{"compound": "amorphous InGaZnO4 with 6.9 OH per nm²", "system": "surface O atom (bonded to Ga, and to Si of the adsorbate; 0.4 Å above the adsorbate-free surface's top heavy atom) beside the adsorbed product of the step O-H* + SiMe3(NMe2) → O-SiMe3* + HNMe2, coverage 0.86 per nm²", "method": "r2SCAN on r2SCAN+rVV10 geometries", "remark": "one small patch, and a learned potential made the glass; the surface is metastable, as it has a lower form; the product may have lower forms", "ground-state Bader charge of O [e]": -1.47, "q_Bader(O) with the core hole (hole charge included) [e]": -0.83}
{"compound": "dried amorphous SiO2, with strained, exposed Si and 1.4 free OH per nm²", "system": "O atom (bonded to H and C, and to Si of the surface) of intact adsorbed EtOH, coverage 0.69 per nm²", "method": "r2SCAN on r2SCAN+rVV10 geometries", "remark": "one small patch, and a learned potential made the glass; the surface is metastable, as it has a lower form", "ground-state Bader charge of O [e]": -1.30, "q_Bader(O) with the core hole (hole charge included) [e]": -0.84, "Bader electrons gained by the adsorbate upon core-hole creation (overestimates the charge transfer)": 0.15}
{"compound": "bare m-HfO₂(001) surface", "system": "surface O atom (bonded to 2 Hf; 0.3 Å below the surface's top heavy atom; one of 8 alike)", "method": "r2SCAN on r2SCAN+rVV10 geometries", "remark": "the surface is metastable, as it has a lower form", "ground-state Bader charge of O [e]": -1.28, "q_Bader(O) with the core hole (hole charge included) [e]": -0.76}
{"compound": "sapphire (aluminum(III) oxide)", "system": "Al-site Mg neighboring the O vacancy, charge state -1", "method": "DFT-r2SCAN", "remark": "the vacancy's electrons may be shared out unevenly", "Bader effective charge of an individual O atom at a distance of 2.2 Å from the defect center [e]": -1.67, "Bader effective charge of an individual Al atom at a distance of 2.2 Å from the defect center [e]": 2.42, "Bader effective charge of an individual Al atom at a distance of 2.3 Å from the defect center [e]": 1.26, "Bader effective charge of an individual O atom at a distance of 2.3 Å from the defect center [e]": -1.67, "q_Bader(O) averaged over 2 atoms 2.4 Å from the defect center [e]": -1.66, "Bader effective charge of an individual Al atom at a distance of 2.6 Å from the defect center [e]": 2.40}
{"compound": "hydroxylated β-Ga₂O₃(010) surface with 5.8 terminal and 5.8 bridging OH groups per nm²", "system": "surface O atom (bonded to 2 Ga, and to Hf of the adsorbate; 1.8 Å below the adsorbate-free surface's top heavy atom) beside the adsorbed product of the step O-H* + HfCl4 → O-HfCl3* + HCl, adsorption density 0.73 nm⁻²", "method": "r2SCAN on r2SCAN+rVV10 geometries", "remark": "the product may have lower forms", "ground-state Bader charge of O [e]": -1.28, "q_Bader(O) with the core hole (hole charge included) [e]": -0.78}